Calculated properties

ZnCdMgSe2S [P1], P1 order with 56% unlike pairs by SevenNet-l3i5 (machine-learned potential) → energy of formation -0.9 eV/atom
W2CoAg4Cu [P4/mmm] by SevenNet-0 (machine-learned potential) → lowest optical phonon at the zone centre (negative if imaginary) -71.56 cm⁻¹
SnTeS4 [P-1], +1% biaxial strain in the (100) plane, other dimensions held by r²SCAN+rVV10 → theoretical smallest direct gap 1.137 eV
CaSc2Te4 [I422] by MS-B86bl → mean electron mass 1.06 m_e
KTlZn2P2 [P-3m1], on the lattice of RbTlZn2P2 by DFT-PBEsol → shear modulus (Hill average) 25.61 GPa, Young's modulus (Hill average) 63.10 GPa, elastic constant C11 114.3 GPa, elastic constant C12 37.48 GPa, elastic constant C13 11.50 GPa
Sr3Al3Si2NbO14 [P321] by optB88-vdW (remark: doubtful) → hole mass (harmonic mean over directions) 2.748 m_e
C6H5NO3 [P2_1/m] by rVV10 → mean electron mass 2.44 m_e
PbCoIrO6 [P-31m] by MACE-MPA-0 (machine-learned potential) → transverse speed of sound in a polycrystal 1.985 km/s, elastic Debye temperature 284.6 K
sulphur (S) [R-3m] by SCAN+rVV10 → density of states within about 0.2 eV of the Fermi level 1.021 states/eV per atom, mean Fermi velocity 3.624 10⁵ m/s
Al2La8Sb2SeS3 [C2/m] by SG4 → theoretical band gap 0.0 eV
CV2 [P-3m1], +2% biaxial strain in the (11-20) plane, other dimensions held by PET-OMAD-S (machine-learned potential) → energy relative to the unstrained cell 13.56 meV/atom, mean in-plane stress, positive in tension 9.731 GPa
B5N4As [Imm2] by DFT-PBEsol → density of states within about 0.2 eV of the Fermi level 0.050 states/eV per atom
A15-type V3Ge, +0.5% uniaxial strain along [110] by PBEsol+DMFT → largest lasting moment of a d shell in the paramagnet 0.320 μB, largest instantaneous moment of a d shell 1.890 μB, mass enhancement of the quasiparticles 1.326
MgHCl [P6_3/mmc], +2.25% biaxial strain in the (11-20) plane, other dimensions held by B3LYP → theoretical band gap 4.6 eV
FePtCu [Imm2], spins parallel by DFT-PBEsol → volume 13 Å³/atom
YbNi2O4 [C2/m] by PET-OMat-S (machine-learned potential) → shear modulus (Hill average) 33.65 GPa, Young's modulus (Hill average) 93.78 GPa, highest zone-centre vibration of the computed cell 629.2 cm⁻¹, Poisson's ratio (Hill average) 0.393, longitudinal speed of sound in a polycrystal 5.243 km/s, transverse speed of sound in a polycrystal 2.198 km/s
magnesium polonide (MgPo) [F-43m] by DFT (LDA) (remark: without LO-TO splitting) → top optical phonon 233 cm-1
SrO2 [I4/mmm], at 12 GPa by DFT-HSE06 → theoretical band gap 4.5 eV
V2MoPb [Ama2] by SCAN (remark: doubtful: it includes the strain energy of another functional's geometry) → energy of formation 0.2 eV/atom
CoRuMo [P6_3/mmc] by r²SCAN-L → volume 13 Å³/atom
Ni3AuIn2 [P6/mmm], -2.4% biaxial strain in the (0001) plane, other dimensions held by PET-OMat-S (machine-learned potential) → energy relative to the unstrained cell 18.11 meV/atom, mean in-plane stress, positive in tension -7.592 GPa
Cd3HgS3Te [P3m1], on the lattice of HgMg3S3Te by ωB97X → theoretical smallest direct gap 4.456 eV
ZnAu2PdY4 [R-3m] by DFT-PBEsol → density of states within about 0.2 eV of the Fermi level 0.607 states/eV per atom
wolframite-type MnMoO4 [P2/c], -2.25% biaxial strain in the (001) plane, other dimensions held by LC-ωPBE → net moment 0.8 μB/atom
Sn4GeS4Se6 [P3m1] by rev-vdW-DF2 → volume 24 Å³/atom
WMoNb2Ta8 [I4/mmm] by SevenNet-0 (machine-learned potential) → volume 18 Å³/atom
Zn2Pb2SeTe3 [P-4m2] by GW (G0W0@r²SCAN) → theoretical band gap 0.5 eV
InZnY2 [P4/mmm] by DFT-PBEsol → theoretical band gap 0.0 eV
NbIrGa5 [P4/mmm], at 10 GPa by DFT-PBEsol → density of states within about 0.2 eV of the Fermi level 0.447 states/eV per atom
In3BSb4 [P4/mmm] by MS-B86bl → energy of formation 0.4 eV/atom
Nb2TiMoSe8 [Pmm2] by r²SCAN+D3(BJ) → density 6.142 g/cm³, mean distance to the nearest neighbour 2.562 Å, lattice constant a 3.411 Å, lattice constant b 12.78 Å, lattice constant c 5.964 Å, mean distance from the Ti site to its 6 nearest neighbours 2.564 Å
Mg4Mn4WCr3Mo4 [P-43m] by PBEsol+DMFT → theoretical band gap 0.0 eV